{"formula": "Bi12 Ca1 Sr3", "sg": "#229", "xc": "r2SCAN+rVV10", "K0 [GPa]": 49}
{"formula": "Rh2 Sc1 Te2 Y1", "sg": "#122", "xc": "r2SCAN+rVV10", "K0 [GPa]": 116}
{"formula": "B1 Ca1 Ni4", "sg": "#191", "case": "H_{i} defect", "xc": "PBEsol", "H binding energy (one added atom) [eV]": 0.61, "effective volume of one added hydrogen atom [Å3]": 2.3, "difference in total cell magnetic moment (with minus without one interstitial H atom) [μ_B]": 0.00}
{"formula": "Mn1 Pd1 Sb4", "sg": "#10", "xc": "r2SCAN", "K0 [GPa]": 64}
{"formula": "Cu2InAlTe4", "sg": "I-4", "xc": "DD-RSH-CAM with spin-orbit coupling", "computed band gap [eV]": 1.6}
{"formula": "Mn2 O6 Sn1", "sg": "#162", "xc": "HSE06", "computed band gap [eV]": 3.0}
{"formula": "Ir3 O7", "sg": "#2", "case": "(001) facet, slab: large", "xc": "r2SCAN", "H2O adsorption energy using the regularized-restored SCAN (r²SCAN) functional [eV]": -0.20}
{"formula": "O6 W1 Y2", "sg": "#19", "case": "(112) facet", "xc": "r2SCAN", "γ_surf [J/m2]": 1.0}
{"formula": "As7 Si9 Ta8", "sg": "#99", "xc": "r2SCAN", "weighted surface energy of the Wulff shape [J/m2]": 1.56, "Wulff area fraction of the main facet family [%]": 35, "equilibrium morphology flatness": 1.66, "crystal elongation from the Wulff construction": 1, "ECS sphericity": 0.89, "E_form (5 nm NP) [eV per atom]": -0.320}
{"formula": "Be16 H1 Ni16", "sg": "#139", "case": "spin polarisation off", "xc": "r2SCAN", "E_form [eV per atom]": -0.4}
{"formula": "Ag13 Ge17 Ni48", "sg": "#143", "case": "(0001) facet", "xc": "r2SCAN", "γ_surf [J/m2]": 0.8}
{"formula": "Al1 Ni9 U2", "sg": "#71", "xc": "PBEsol", "remark": "the magnetic order is undecided", "largest local moment [μ_B]": 0.96, "saturation magnetisation μ_0M_s [T]": 0.00, "modulus of the electron spin polarization P(EF) [%]": 0.00, "energy advantage of parallel spin alignment over the best alternative arrangement [meV per magnetic atom]": -2}
{"formula": "Ag1 Cd2 Se4 Tl1", "sg": "#31", "case": "neutral V_{Ag} defect, Ag-rich limit", "xc": "r2SCAN+rVV10", "energy of formation [eV]": 0.9}
{"formula": "Ba1 S4 Sc2", "sg": "#62", "xc": "r2SCAN", "E_form [eV per atom]": -2.3}
{"formula": "Hg3Cd8MoAsTe8Se3", "sg": "P1", "case": "(110) surface", "xc": "r2SCAN+rVV10", "γ_surf [J/m2]": 0.3}
{"formula": "Co14 Fe12 Ga4 Rb1", "sg": "#156", "xc": "r2SCAN", "E_form [eV per atom]": -0.2}
{"formula": "Rb4Hf3Te8", "sg": "R-3m", "xc": "r2SCAN+rVV10", "ρ [g/cc]": 6.01, "decomposition energy ΔEd (compound minus competing phases) [meV atom⁻¹]": 86, "atomisation energy per atom [eV per atom]": 3.95}
{"formula": "Ti5Ga2", "sg": "Imma", "case": "(105) surface", "xc": "PBEsol", "WF [eV]": 4.0}
{"formula": "In2 N2 Zr3", "sg": "#164", "xc": "r2SCAN", "magnetic moment per atom [Bohr magnetons per atom]": 0.0}
{"formula": "Fe3 Pt1", "sg": "#127", "xc": "r2SCAN", "K0 [GPa]": 190}
{"formula": "O3 Ra1 Ti1", "sg": "#221", "case": "(211) facet", "xc": "r2SCAN+rVV10", "remark": "may be polar", "γ_surf [J/m2]": 2.1}
{"formula": "NiAs-type MnAs", "case": "(10-10) facet, slab: large", "xc": "r2SCAN", "r²SCAN ΔE_ads(H) [eV]": -0.11, "CO adsorption energy using the regularized-restored SCAN (r²SCAN) functional [eV]": -0.66, "r2SCAN adsorption energy of H relative to that of CO [eV]": 0.54}
{"formula": "GaSi2O4(AsO4)", "sg": "P32", "xc": "r2SCAN+rVV10", "magnetic moment per atom [Bohr magnetons per atom]": 0.0}
{"formula": "Al1 O8 Ti3", "sg": "#10", "xc": "r2SCAN+U", "computed band gap [eV]": 0.0}
{"formula": "Na2CdSiS4", "sg": "I-42m", "xc": "HSE06", "magnetic moment per atom [Bohr magnetons per atom]": 0.0}
{"formula": "SiS2", "sg": "I41/acd", "xc": "r2SCAN", "modulus of elasticity in shear [GPa]": 14, "modulus of elasticity [GPa]": 32}
{"formula": "Ca5 In2 Pb13", "sg": "#83", "case": "H_{i} defect", "xc": "r2SCAN", "H binding energy (one added atom) [eV]": -0.47, "effective volume of one added hydrogen atom [Å3]": 9.4, "difference in total cell magnetic moment (with minus without one interstitial H atom) [μ_B]": 0.00}
{"formula": "K3NaCaCl6", "sg": "R-3c", "xc": "r2SCAN", "modulus of elasticity in shear [GPa]": 11, "modulus of elasticity [GPa]": 28}
{"formula": "K2 Mg1 Se2", "sg": "#72", "xc": "r2SCAN+rVV10", "mean atomic volume [A^3/atom]": 30}
{"formula": "Hg1 O6 V2", "sg": "#12", "xc": "r2SCAN+D4", "E_form [eV per atom]": -2.1}
{"formula": "O56 Sc15 Si15 Sn1 Y1", "sg": "#5", "xc": "r2SCAN", "mean atomic volume [A^3/atom]": 9}
{"formula": "Ni1 P2", "sg": "#58", "experimental value": "Ni1 P2 (C2/c): formation enthalpy = -129.3 kJ/mol, or -0.4467 eV/atom (298 K, relative to white phosphorus)", "xc": "r2SCAN", "E_form [eV per atom]": -0.4}